Computed values

α-cristobalite SiO₂(101) surface with 4.9 single silanol groups/nm², reaction OH* + EtOH → OEt* + H2O (surface group's replacement), periodic cell with a 1.63 nm² cross section by r²SCAN+rVV10 => vacuum-aligned highest occupied eigenvalue of the slab in the final state without any gas-phase product -7.57 eV, lowest unoccupied orbital energy of the slab on the vacuum scale after the step, once any gaseous product has left -1.32 eV, change in outward dipole moment per cell from the pre-reaction to the post-reaction surface (any gaseous product removed) 0.23 e Å